Computed values

Compound	System	Functional	Remark	Nearest-neighbour distance dNN of Re (neighbour: Ge), charge -2 [angstrom]	Displacement of Re from the lattice site in charge state -2 [angstrom]
α-germanium selenide	Re_{Ge} center	HSE06 hybrid DFT	this charge state isn't settled	2.41	0.96